{"formula": "LuIr3Ge2", "sg": "Imma, No. 74", "xc": "DFT (LDA)", "B0 [GPa]": 204}
{"formula": "Tl3Sc(AsO4)4", "sg": "C2/m, No. 12", "xc": "G0W0 from r²SCAN", "quasi-particle gap from single-shot GW [eV]": 3.20}
{"formula": "Ba4Cu3O6(CO3)", "sg": "Imm2", "xc": "r²SCAN+U", "rigidity modulus [GPa]": 40, "Young's modulus of elasticity [GPa]": 105}
{"formula": "NaMo2O4F5", "sg": "Ama2, No. 40", "case": "(100) surface plane", "xc": "r²SCAN+rVV10", "semi-local DFT ionization potential (IP) [eV]": 9.24, "electron affinity at the semilocal level [eV]": 5.91}